Simulation summary

## bare TiN(100) surface, ordered monolayer of the thiol C18H38S (R-SH → RS* + ½ H2, R = octadecyl), packing density 3.2 molecules/nm², 2 per supercell
r2SCAN+rVV10 on rev-vdW-DF2 geometries results
remark: not checked against measurements
energy change per molecule on reaction of the gas with the uncoated surface (negative if energy is released): -2.82 eV
work function of the bare surface: 2.79 eV

## bare Mo(110) surface, ordered monolayer of the alcohol C18H38O (R-OH → RO* + ½ H2, R = octadecyl), packing density 3.58 molecules/nm², 1 per supercell
r2SCAN+rVV10 on rev-vdW-DF2 geometries results
remark: not checked against measurements
energy change per molecule on reaction of the gas with the uncoated surface (negative if energy is released): -3.32 eV
work function of the bare surface: 4.76 eV

## bare Cu(111) surface, ordered monolayer of the alkyne C12H5F17 (R-C≡CH → RCC* + ½ H2, R = 1H,1H,2H,2H-perfluorodecyl), packing density 2.6 molecules/nm², 1 per supercell
rev-vdW-DF2 results
remark: not checked against measurements
energy change per molecule on reaction of the gas with the uncoated surface (negative if energy is released): -1.26 eV
ΔE_rxn per unit area (vs uncoated surface + gas, negative if exothermic): -3.3 eV/nm²
work function of the bare surface: 5.08 eV

## hydroxylated (0001) surface of α-Al₂O₃ with a bridging OH coverage of 15.3 per nm², ordered monolayer of the aminosilane C14H16F17NSi (O-H* + R-SiMe2(NMe2) → O-SiMe2R* + HNMe2, R = 1H,1H,2H,2H-perfluorodecyl), packing density 2.56 molecules/nm², 2 per supercell
r2SCAN+rVV10 on rev-vdW-DF2 geometries results
remark: not checked against measurements
energy change per molecule on reaction of the gas with the uncoated surface (negative if energy is released): -1.13 eV

## bare Ru(0001), ordered monolayer of the thiol C11H24OS (R-SH → RS* + ½ H2, R = 11-hydroxyundecyl), 3.97 molecules per nm², 1 per cell
rev-vdW-DF2 results
remark: not checked against measurements
energy change per molecule on reaction of the gas with the uncoated surface (negative if energy is released): -3.11 eV
ΔE_rxn per unit area (vs uncoated surface + gas, negative if exothermic): -12.3 eV/nm²
work function of the bare surface: 5.34 eV

## bare W(110) surface, ordered monolayer of the thiol C11H24OS (R-SH → RS* + ½ H2, R = 11-hydroxyundecyl), packing density 3.54 molecules/nm², 1 per supercell
rev-vdW-DF2 results
remark: not checked against measurements
energy change per molecule on reaction of the gas with the uncoated surface (negative if energy is released): -3.40 eV
ΔE_rxn per unit area (vs uncoated surface + gas, negative if exothermic): -12.0 eV/nm²
work function of the bare surface: 5.07 eV

## bare Au(111) surface, ordered monolayer of the carboxylic acid C9H18O2 (R-COOH → RCOO* + ½ H2, R = octyl), packing density 3.92 molecules/nm², 2 per supercell
r2SCAN+rVV10 on rev-vdW-DF2 geometries results
remark: not checked against measurements; without the herringbone reconstruction
energy change per molecule on reaction of the gas with the uncoated surface (negative if energy is released): -0.38 eV
work function of the bare surface: 5.30 eV

## bare anatase TiO2(101), ordered monolayer of the carboxylic acid C3H6O2 (R-COOH → RCOO* + H*, R = ethyl, H* on a surface anion), 2.58 molecules per nm², 1 per cell
rev-vdW-DF2 results
remark: not checked against measurements
energy change per molecule on reaction of the gas with the uncoated surface (negative if energy is released): -1.38 eV
ΔE_rxn per unit area (vs uncoated surface + gas, negative if exothermic): -3.6 eV/nm²